Calculated properties

Mn2N (P-31m), spins parallel
functional: mBEEF
largest spin moment on one atom: 2.439 μB
measured: Mn2N (orthorhombic, Pbcn): ordered moment 1.6 μB (for Mn, 120 K)